First-principles data

Calculations on TaWC2 [Imm2, #44] with BEEF-vdW yield a density of states within about 0.2 eV of the Fermi level of 0.645 states/eV per atom.
Calculations on LiICl2 [P6_3/mmc, #194] with rSCAN yield a mean electron mass of 0.55 electron masses.
Calculations on ordered Ga0.5Sc0.5N [P-3m1, #164] with RPA@r2SCAN yield an energy of formation of -1.09 eV per atom.
Calculations on Nb2SSeTe2 [P3m1, #156] (+1% biaxial strain in the (0001) plane) with r2SCAN meta-GGA yield a density of states within about 0.4 eV of the Fermi level of 0.728 states/eV per atom.
Calculations on Li3SbO4 [I4/mmm] (on the lattice of Li3UO4) with HSE06 hybrid DFT yield a calculated smallest direct gap of 3.212 eV.
With r2SCAN meta-GGA, we obtain for WPt6Ga [P4/mmm, #123] a volume of 15.2 Å³ per atom.
Calculations on Ti3NbC3 [Cmcm, #63] with DFT-LDA yield a density of states within about 0.4 eV of the Fermi level of 0.397 states/eV per atom.
Calculations on CdSnAsSb [Cc, #9] with r2SCAN meta-GGA yield a shortest distance from As to its first shell of neighbours of 2.642 Å and a longest distance from As to its first shell of neighbours of 2.667 Å.
Calculations on BaO4 [P2/m] (on the lattice of SrO4) with DFT-LDA (remark: doubtful: a missing or small moment may come from starting with too little spin, or none) yield a density of states within about 0.2 eV of the Fermi level of 1.190 states/eV per atom.
Calculations on Ca2LaTaO6 [R-3] with SevenNet-l3i5 (machine-learned potential) yield a lowest optical phonon at the zone centre (negative if imaginary) of 110.2 cm⁻¹.
Calculations on K2BaTa2O7 [I4/mmm, #139] with HSE06 hybrid DFT yield an energy of formation of -2.81 eV per atom.
With PET-OMat-S+D3(BJ) (machine-learned potential), we obtain for CsAuC2 [P4_2/mmc, #131] a bulk modulus of 26 GPa.